Within PBEsol on r2SCAN+rVV10 geometries, a free-standing (111) slab of polar orthorhombic (Pca21) ZrO2 with 5 cation layers (c as polar axis, positive polar surface functionalized with OH⁻ and negative one with H⁺, areal density 2 per 46 Å² each) (remark: not checked against measurements; sensitive to the arrangement of H) is found to have an E_vac(P+ face) − E_vac(P− face) of 0.02 eV.

Within LDA on r2SCAN+rVV10 geometries, a free-standing (101)-oriented film of polar orthorhombic HfO2 (Pmn21, 6 cation layers thick) (indexing cell: 3.4 × 5.1 × 3.8 Å, positive face: added F⁻, negative face: F replacing O, coverage per face: 1 per 26 Å² cell) (remark: not checked against measurements; it may have no barrier to the lower form; only metastable) is found to have an E_vac(P+ face) − E_vac(P− face) of -0.02 eV.

Within LDA on r2SCAN+rVV10 geometries, a free-standing (101) slab of polar orthorhombic (Pca21) Hf0.5Zr0.5O2 with 8 cation layers (c as the polar axis, Hf and Zr alternating plane by plane, each face of the 37 Å² slab cell carrying 1 × (NH instead of O)) (remark: not checked against measurements; sensitive to the arrangement of H) is found to have an E_vac(P+ face) − E_vac(P− face) of -1.52 eV.